{"formula": "interstitial hydrogen near the interface of SiO2 with Si0.75Ge0.25(110) pseudomorphically strained to Si", "case": "9.5 Å from interface 2 inside Si0.75Ge0.25, charge-dependent bonding: 2 Si at +1, 1 Si at -1", "xc": "TASK", "remark": "one site in one model; shallow levels aren't counted", "stable defect charge at E_F − E_V = 0, with E_V that of Si0.75Ge0.25 [e]": 1, "stable defect charge state at E_F = E_C of Si0.75Ge0.25 [e]": -1}
{"formula": "monoclinic HfO2", "case": "Sn–Zr complex (Sn_Hf–Zr_Hf), charge -1, spin 1/2, about C1 symmetry, nucleus: O with 2 Hf at 2.01 to 2.10 Å and 1 Sn at 2.07 Å, 2.07 Å from the atom with the most spin", "xc": "DD-PBE0 on HSE06 geometries", "remark": "this charge is never the stable one", "isotropic hyperfine interaction with the oxygen-17 nucleus [MHz]": -63.6, "¹⁷O anisotropic HFCC A_aniso (A∥ = A_iso + 2A_aniso) [MHz]": -9.58, "eQV_zz/h at the ¹⁷O nucleus [MHz]": -2.05, "N↑ − N↓ in the atom's Voronoi cell [electrons]": 0.062}
{"formula": "Hf(NEtMe)4 adsorbed on bare hexagonal La2O3(0001)", "case": "undissociated, 0.83 molecules/nm²", "xc": "HSE06-D3//r2SCAN+rVV10", "remark": "not checked against measurements", "binding energy to the surface (negative if bound) [eV]": -3.25}
{"formula": "MoF6 on the Si-terminated (110) surface of Mo3Si precovered with 7.4 Cl/nm²", "case": "lateral cell area: 1.35 nm²", "xc": "r2SCAN+rVV10//rev-vdW-DF2", "remark": "the same calculation in rev-vdW-DF2 missed its lab check on clean surfaces; the layer rearranges into a higher form than its reference, and a lower one may exist", "ΔE_ads (negative for stable adsorption) [eV]": -1.38, "ΔE_ads relative to the clean surface (positive = weaker adsorption) [eV]": 1.20}
{"formula": "RuOF4* dissociation to RuOF3* + F* on O/Ru(0001) with 9.8 O atoms/nm²", "case": "lateral cell area: 1.02 nm²", "xc": "rev-vdW-DF2", "remark": "this method missed its lab check on clean surfaces' barriers; the barrier may be too high, as the path starts above the reactants' lowest state; the layer rearranges into a higher form than its reference, and a lower one may exist; the path may rise further; only an estimate, as no saddle converged", "energy of the activated complex relative to the reactant in the gas phase [eV]": -1.24}
{"formula": "(100) surface of TiN, initially bare, where 2.8 N per nm² are each replaced by 2 O", "case": "recoil ejection of O from the surface, outermost O atom with 1 O-Ti bond to the surface, 8.519 eV recoil along the outward surface normal, 0.71 nm² cell, 0 K, single trajectory", "xc": "r2SCAN molecular dynamics", "change in potential energy ΔU at t = 5.66 fs [eV]": 2.75, "change in potential energy ΔU at t = 12.96 fs [eV]": 4.91, "change in potential energy ΔU at t = 20.58 fs [eV]": 5.95, "change in potential energy ΔU at t = 31.89 fs [eV]": 6.82, "change in potential energy ΔU at t = 45.88 fs [eV]": 7.45, "change in potential energy ΔU at t = 59.19 fs [eV]": 7.67}
{"formula": "Rh cluster of 2 atoms on the Si(111) surface, each top Si site bearing a single CH3", "case": "lowest-energy isomer identified, without surface reaction", "xc": "r2SCAN+rVV10", "remark": "this method missed its lab check; may include a change of the surface itself; an atom lies within the surface; the lowest form lies wholly beneath the top layer", "binding energy per atom relative to isolated adatoms (positive = bound) [eV]": 0.33, "energy cost of splitting off one atom as an isolated adatom [eV]": 0.66, "energy per atom relative to the bulk metal [eV]": 0.76, "binding energy per atom relative to free atoms (positive = bound) [eV]": 5.03}
{"formula": "Ge(001)-2×1 surface without adsorbates", "case": "band of the Ge-H stretch of GeH bonded to three Ge (one mode per cell) at the reacting site after the step PH3(g) → PH2* + H* (at the two atoms of one dimer (bare Ge and bare Ge)), A_cell = 2.6 nm²", "xc": "r2SCAN+rVV10", "remark": "the product may have lower forms", "average bond length for the stretching mode [Å]": 1.542, "bond-parallel Cartesian force constant k_∥ between the two bonded atoms [eV/Å²]": 15.0}